Calculated properties

LC-ωPBE+SOC predicts that TlAsSe2 [#160] (using the TlAsTe2 cell parameters) has a calculated smallest direct gap of 5.054 eV.